## orthorhombic PZT 50/50 in #38
PBE0 results
computed E$_g$^dir: 4.351 eV

## tetragonal IrCo$_2$ in #140
DFT-r2SCAN results
remark: doubtful: it includes the strain energy of another functional's geometry
formation energy from the elements: 0.36 eV per atom

## rhombohedral perovskite potassium niobate, started as R3m
HSE06+D3(BJ) results
computed bandgap: 3.53 eV

## W$_2$MoS$_3$Se$_3$, free-standing 2D crystal, +3.6% uniaxial strain in its plane, at right angles to a shortest lattice vector
PET-MAD-S 1.6 (machine-learned potential) results
strain energy E$_s$: 14.74 meV per atom
uniaxial stress (tension positive): 4.130 N/m

## tetragonal Fe$_2$Co$_3$Ni$_3$ in #115, +2.25% biaxial strain in the (001) plane
DFT-PBEsol results
cell length a: 3.582 Å
length of lattice vector c: 6.697 Å
calculated density: 8.976 g/cm^3
average nearest-neighbor distance ⟨d$_{NN}$⟩: 2.444 Å
shortest Ni–neighbor distance in the first coordination shell: 2.445 Å
d$_{max}$ from Ni to its first coordination shell: 2.533 Å

## Mg7ZnO8 in Cmmm
DFT-PBEsol results
static k value: 11.2

## orthorhombic In$_4$B$_4$As$_3$Sb$_5$ in #25
DFT-r2SCAN results
cell length a: 3.967 Å
lattice parameter b: 3.984 Å
length of lattice vector c: 24.12 Å
calculated density: 5.820 g/cm^3
average nearest-neighbor distance ⟨d$_{NN}$⟩: 2.394 Å
shortest Sb–neighbor distance in the first coordination shell: 2.345 Å

## NaScPd6O8 in Pm-3
DFT-PBEsol results
calculated density: 7.548 g/cm^3
average nearest-neighbor distance ⟨d$_{NN}$⟩: 2.071 Å
cell length a: 5.683 Å

## trigonal SrV$_2$Si$_2$O$_8$ in #147
DFT-r2SCAN results
maximum spin magnetic moment on a single atom: 1.830 μ_B

## rhombohedral Ca$_4$MnO$_6$ in #167
DFT-r2SCAN results
maximum spin magnetic moment on a single atom: 2.840 μ_B

## orthorhombic Pd$_2$Au in #71, +4.5% shear strain between [100] and [010]
DFT-PBEsol results
lowest ω$_{opt}$(Γ) (< 0 if imaginary): 100.4 cm-1

## zinc-blende ZnS, +0.8% uniaxial strain along [001]
DFT-PBEsol results
hole effective mass (harmonic mean over directions): 0.354 mₑ
strain energy E$_s$: 0.172 meV per atom
uniaxial stress σ (positive in tension): 0.472 GPa
experimental value: unstrained ZnS (zincblende, F-43m): hole mass 0.59 m_e (300 K)

## rhombohedral Ag$_3$SCl in #146
DFT-r2SCAN results
lowest ω$_{opt}$(Γ) (< 0 if imaginary): 48.04 cm-1

## Ag in Fm-3m
rSCAN results
bulk modulus B: 106 GPa
experimental value: bulk modulus 100 GPa (fcc, commercial purity)

## SrNi2Ge2 in I4/mmm
DFT (LDA) results
density of states within about 0.2 eV of the Fermi energy: 0.641 states/eV per atom

## ZrPtS$_2$Se$_2$, free-standing 2D crystal, -0.75% biaxial strain in its plane
HSE06@PBE results
remark: doubtful
ionization potential: 5.77 eV

## monoclinic ordered In$_{0.75}$Ga$_{0.25}$P in #8, -1% biaxial strain in the (100) plane
DFT-PBE results
d$_{max}$ from In to its first coordination shell: 2.585 Å
lattice strain Δd/d$_0$ of the (100) planes: 0.480 %

## hexagonal MoNbS$_4$ in #187, +2.4% biaxial strain in the (0001) plane
PBE+D3(BJ) results
remark: without LO-TO splitting
maximum zone-center phonon frequency (no LO-TO splitting): 429 cm-1

## monoclinic PdPt$_2$NiSi$_4$ in #6, at 2 GPa
DFT-r2SCAN results
density of states within about 0.2 eV of the Fermi energy: 0.256 states/eV per atom

## rhombohedral CrNi$_3$ in #166
LDA (VWN) results
density of states within about 0.2 eV of the Fermi energy: 1.692 states/eV per atom
average electron speed at the Fermi level: 2.179 10⁵ m/s
maximum spin magnetic moment on a single atom: 0.000 μ_B

## orthorhombic Ti$_2$Ni$_2$GeSi in #31
DFT (LDA) results
remark: doubtful: it includes the strain energy of another functional's geometry
formation energy from the elements: -0.82 eV per atom

## wurtzite AlN in P63mc
PBEsol+SOC results
computed E$_g$^dir: 4.101 eV
experimental value: band gap 6.28 eV (wurtzite, 300 K)

## tetragonal MnRu$_6$Al in #123
PET-OMat-S (machine-learned potential) results
shear modulus (VRH average): 92.57 GPa
E$_{Hill}$: 244.9 GPa
elastic stiffness constant C$_{11}$: 321.9 GPa
elastic stiffness constant C$_{12}$: 184.9 GPa
elastic stiffness constant C$_{13}$: 187.3 GPa
elastic stiffness constant C$_{33}$: 311.6 GPa

## Al2NP in P-6m2
HSE03 results
computed bandgap: 0.45 eV

## trigonal InGaSc$_2$N$_4$ in #156, on the lattice of InGaAl2N4
DFT-r2SCAN results
computed E$_g$^dir: 2.262 eV

## CuGaSe2 in P4/mmm, +3% uniaxial strain along [001]
DFT-PBE results
density of states within about 0.2 eV of the Fermi energy: 0.422 states/eV per atom
average electron speed at the Fermi level: 7.223 10⁵ m/s

## BaBi$_2$Te$_4$, free-standing 2D crystal, on the lattice of PbBi2Te4
HSE03 results
CBM depth below vacuum: 4.20 eV

## trigonal Pb$_3$GeSn$_2$ in #156, at 2 GPa
WC results
density of states within about 0.2 eV of the Fermi energy: 0.175 states/eV per atom

## B20 ruthenium monosilicide
DFT-PBE results
formation energy from the elements: -0.63 eV per atom
experimental value: RuSi (phase not stated): formation enthalpy -84.5 kJ/mol, or -0.438 eV/atom (298 K)

## tetragonal Ca$_2$PbSnF$_8$ in #99
PBE+D3(BJ) results
computed bandgap: 3.34 eV

## orthorhombic Ba$_2$Pt$_5$Pd$_5$ in #65, -2.25% biaxial strain in the (001) plane
PET-OMat-S (machine-learned potential) results
strain energy E$_s$: 11.77 meV per atom
average in-plane stress (σ$_{xx}$ + σ$_{yy}$)/2 (tensile > 0): -4.412 GPa

## Ga4TeSeS2 in P3m1, +2% uniaxial strain along [1-100]
PBE+D3(BJ) results
strain energy E$_s$: 2.373 meV per atom
uniaxial stress σ (positive in tension): 1.613 GPa